* DB_Si (Ge2O back-bond configuration) near the Si0.75Ge0.25(001)/SiO2/HfO2 interface (Si0.75Ge0.25 at the in-plane lattice constant of Si), 0.4 Å into the Si0.75Ge0.25 from interface 4, the lower (001) face of Si0.75Ge0.25 against SiO2, total charge 0, reaction: Si-H → bare Si + H on a nearby anion: RPBE (remark: one path at one site in one model; the end is hardly a minimum; the products have a lower arrangement; the same calculation in HSE06 missed its lab check) ΔE_rxn 2.29 eV